Task: estimate the r2SCAN meta-GGA result for B2 RhAl.
Answer: density of states within about 0.2 eV of the Fermi energy 0.243 states/eV per atom and ⟨v_F⟩ 6.151 10⁵ m/s

Q: What does HSE03 give for SnSi5C6 [P3m1] (+2.25% biaxial strain in the (0001) plane)?
A: The computed bandgap is 1.55 eV.